Simulation summary

compound	space group	case	method	remark	transition level above valence band (+4/+2) [eV]	transition level below conduction band (+4/+2) [eV]
rutile germanium oxide	P42/mnm, no. 136	Si_i defect	DD-RSH-CAM	a lower state may be missing; the host's gap may be too wide; this method missed its lab check	3.91	1.32